r2SCAN+rVV10 gives PdBiSb (F-43m) a CIELAB lightness L* of 84, a redness (a*) of -5, a CIE 1976 b* coordinate of -4 and a chroma C* of 6.
r2SCAN predicts that La2MnNiSi4 (Amm2) (remark: metallic, and in good metals electrons carry most of the heat) has a bulk-to-shear modulus ratio of 1.58, a longitudinal speed of sound of 5.76 km/s, a transverse sound velocity of 3.37 km/s, an average sound velocity of 3.74 km/s, a characteristic Debye temperature Θ of 419 K and a κ_L,min of 0.98 W/(m·K).
r2SCAN gives Sc6TeSe2S3 (C2/m) an interband ε_2 at 3 eV of 3.2 and an interband ε_2 at 5 eV of 7.4.
r2SCAN predicts that V3PtB4 (Pmmm) has a μ_0M_s of 0.21 T and a spin polarization at the Fermi level of 11 %.
r2SCAN+rVV10 gives TaS5 (P21/m) a modulus of elasticity in shear of 18.0 GPa, a Young's modulus of 45.9 GPa, a negative ratio of transverse to axial strain of 0.27, a D_calc of 4.41 g/cm³, a bulk modulus of 28.1 GPa and an A^U of 8.2.
r2SCAN predicts that KTl3(CO3)4 (R32) has an average QTAIM atomic volume of K of 18.7 Å³, an average QTAIM atomic volume of Tl of 20.4 Å³, an average QTAIM atomic volume of C of 3.6 Å³ and an average QTAIM atomic volume of O of 15.3 Å³.
r2SCAN gives Y2ZnGa (P4/mmm) (remark: metallic, and in good metals electrons carry most of the heat) an electronic part of the thermal conductivity at 300 K derived from the electrical resistivity via the W–F law of 23 W/(m·K), a bulk-to-shear modulus ratio of 1.59, a longitudinal speed of sound of 4.69 km/s, a transverse sound velocity of 2.75 km/s, an average sound velocity of 3.04 km/s, a characteristic Debye temperature Θ of 320 K and a κ_L,min of 0.71 W/(m·K).
r2SCAN gives Hf3Rh4As4 (Pm) a Hf 5d partial density of states at the Fermi level per eV per Hf atom of 0.74, a Rh 4d partial density of states at the Fermi level per eV per Rh atom of 0.84, an As 4s partial density of states at the Fermi level per eV per As atom of 0.026 and an As 4p partial density of states at the Fermi level per eV per As atom of 0.35.
r2SCAN predicts that Li3FeH7 (Cm) has a convex hull distance ΔE_hull of 44 meV per atom, an energy of cohesion of 2.60 eV atom⁻¹ and a D_calc of 1.86 g/cm³.
r2SCAN predicts that LiBeSb (P6_3mc) has a CBM effective mass of 0.36 m_0.
r2SCAN predicts that TiSnGeO6 (P-31c) has a CBM effective mass of 1.10 m_0.
r2SCAN+U gives SrCa7Mn6Fe2O24 (Amm2) a Mn 3d electron count per atom (filled states) of 4.8, an occupied Mn 3d band centre relative to E_F of -4.24 eV, a Fe 3d electron count per atom (filled states) of 5.6, an occupied Fe 3d band centre relative to E_F of -5.91 eV, an O 2p electron count per atom (filled states) of 5.1 and an occupied O 2p band centre relative to E_F of -2.66 eV.
HSE06 gives CsNaNpF6 (P-31c) a calculated minimum direct band gap of 4.23 eV.
HSE06 predicts that MgMn4Si8O22 (P-1) has a calculated minimum direct band gap of 1.53 eV.
r2SCAN+rVV10 predicts that Cs2PtBrCl5 (I4mm) has a modulus of elasticity in shear of 9.1 GPa, a Young's modulus of 22.9 GPa, a negative ratio of transverse to axial strain of 0.26, a D_calc of 4.47 g/cm³, a bulk modulus of 15.9 GPa and an A^U of 0.41.
r2SCAN gives Ba2Pt5Ge4 (Cmce) a DOS(E_F) of 0.38 per eV per atom.
r2SCAN gives Y2AuSi3 (Fmmm) a density of states at the Fermi level with spin-orbit coupling of 0.31 per eV per atom.
r2SCAN gives YNb2Ga4 (I4/mmm) a plasma energy of 3.57 eV, a root mean square (RMS) electron velocity on the Fermi surface of 4.87 ×10⁵ m/s, a resistivity–mean free path product (ρλ) of 19.7 ×10⁻¹⁶ Ω m², an ω_p,min of 3.31 eV, a largest principal plasma frequency of 4.05 eV and a ρλ product along the best axis of 16.9 ×10⁻¹⁶ Ω m².
r2SCAN gives barium titanium oxide (C2/m) an effective mass of holes in the b direction of 2.4 m_0, a hole eff. mass (a direction) of 2.5 m_0 and an effective hole mass along the ab-plane normal of 18 m_0.
r2SCAN predicts that V2MnNiIr2Al2 (P-4m2) has a ρ × λ (worst axis) of 14.5 ×10⁻¹⁶ Ω m² and a degree of transport spin polarisation of -7 %.
HSE06 predicts that TaNSe (R-3m) has a calculated minimum direct band gap of 0.76 eV, a calculated energy gap including spin-orbit interaction of 0.38 eV and a calculated smallest direct gap including spin–orbit coupling (SOC) of 0.53 eV.
r2SCAN predicts that NaTlS2O7 (P-1) has a m_h* (23° from a) of 4.4 m_0, a m*_h (16° off [110]) of 6.4 m_0 and an effective hole mass along a direction tilted 10° from the normal to the a–b plane of 8.8 m_0.
r2SCAN gives La2YScS6 (P21/c) a bulk modulus B_0 of 74 GPa.
r2SCAN+U+rVV10 gives TlCu3Br8 (Pm) a total magnetic moment per atom of 0.13 μB per atom.
r2SCAN predicts that PdRhTe (Pnma) has an average net Bader charge per Pd atom of -0.11 e, an average net Bader charge per Rh atom of -0.22 e and an average net Bader charge per Te atom of 0.33 e.
r2SCAN+rVV10 gives Cs4CeNp3Se8 (R-3m) a total magnetic moment per atom of 0.00 μB per atom.
HSE06 predicts that BaFeBr4 (I4_122) has a calculated bandgap energy of 3.54 eV.
r2SCAN gives Ba2ZnSbO6 (R-3m) an electric field gradient V_zz at Sb of 1.00 ×10²¹ V/m², an asymmetry parameter of the electric field gradient at Sb of 0.03, a magnitude of C_Q(Sb) of 13.2 MHz and a highest NQR transition frequency for Sb of 3.95 MHz.
r2SCAN+rVV10 predicts that C3HF6KO4S2 (C2/c) has an O 2p electron count per atom (filled states) of 4.8, an O 2p-band center vs. VBM (occupied states) of -3.19 eV, a S 3p electron count per atom (filled states) of 1.7, a S 3p-band center vs. VBM (occupied states) of -6.74 eV, a F 2p electron count per atom (filled states) of 5.1 and a F 2p-band center vs. VBM (occupied states) of -5.75 eV.
r2SCAN gives SmMnSbO (P4/nmm) an average spin moment per Mn atom including induced moments of 4.48 μ_B.
r2SCAN+rVV10 predicts that CsSbSe2 (P2_1/c) has a convex hull distance ΔE_hull of 0.0 meV per atom, an energy of cohesion of 3.09 eV atom⁻¹, a D_calc of 4.87 g/cm³ and a formation energy E_f calculated with spin–orbit coupling (SOC) of -0.844 eV atom⁻¹. When CsSbSe2 (P21/c) is measured, the density is 4.92 g/cm³ (direct density measurement).
r2SCAN gives Fr3Pb4F12 (Im-3m) a density of states at the Fermi level with spin-orbit coupling of 0.15 per eV per atom.